Computed values

r2SCAN+rVV10 predicts that the etch step (*Si)2(*SiF)SiF + HF(g) → (*Si)2SiF2 + *SiHF (HF breaking the Si-Si dimer bond) on Si(100)-(2×1) surface with every surface dimer terminated by one F per atom (1.18 nm² surface cell) (remark: not checked against measurements) has an adsorption energy of the unreacted molecule (negative = exothermic) of -0.34 eV and an energy of the product relative to the separated reactants of -1.69 eV.
ωB97M-V//r2SCAN+rVV10 predicts that the reaction O-H* + Si(nPr)(OMe)3 → O-Si(OMe)3* + C3H8 (first ligand exchange) on amorphous SiO2 with 4.1 OH per nm² (1.45 nm² cell) (remark: not checked against measurements; one patch of a glass that a learned potential made) has a precursor-state adsorption energy before reaction (negative = bound) of -1.45 eV, a reaction energy from separated reactants to separated products of -2.10 eV, a reaction energy from separated reactants to separated products, best site found of -2.17 eV, an energy of reaction from isolated reactants to adsorbed products, before any product desorbs of -2.50 eV and a desorption energy E<sub>des</sub> (gaseous product) of 0.40 eV.